First-principles data

Zn-doped rock-salt MgO (2 Zn replacing Mg in 16 formula units), one quasi-random cell, stress-free, space group Fmmm, pseudocubic axes a ≤ b ≤ c / PBEsol on r²SCAN+rVV10 geometries (remark: not checked against measurements) / ⟨Z*aa⟩ of Zn: 2.16 e / average Zn Born charge Z* parallel to b: 2.17 e / mean Z*cc(Zn): 2.17 e / ⟨Z*aa⟩ of Mg: 1.99 e / average Mg Born charge Z* parallel to b: 1.99 e / mean Z*cc(Mg): 1.99 e